Simulation summary

[r²SCAN] amorphous form of InGaZnO4, O atom (bonded to 1 In, 1 Ga and 1 Zn at 1.86 to 2.13 Å), defect-free quenched configuration #8 (remark: such values missed their lab check; a learned potential made the glass): C_Q(¹⁷O) = -4.22 MHz, EFG tensor asymmetry = 0.62